Calculated properties

| Compound | Symmetry | System | Functional | Remark | ⁸⁷Sr Fermi contact constant a [MHz] | ⁸⁷Sr anisotropic hyperfine coupling b (A∥ = a + 2b) [MHz] |
|---|---|---|---|---|---|---|
| hexagonal lanthana | P-3m1 | Sr_La-N_O complex, charge +3, spin 1/2, on the O site with 4 La at a mean 2.39 Å, about C1 symmetry, nucleus: Sr with 7 O at 2.42 to 2.86 Å and 1 N at 2.66 Å, part of the defect, 2.66 Å from the atom with the most spin | DD-PBE0 on HSE06 geometries | the isotropic part lacks core polarization | -3.37 | -0.46 |
| monoclinic HfO2 | P21/c | S on O's site next to Sr on Hf's site, charge -1, spin 1/2, on the O site with 3 Hf at a mean 2.08 Å, about C1 symmetry, nucleus: Sr with 6 O at 2.27 to 2.47 Å and 1 S at 2.92 Å, part of the defect, 2.92 Å from the atom with the most spin | PBEsol on HSE06 geometries | this charge is never the stable one; the isotropic part lacks core polarization | -3.73 | -2.06 |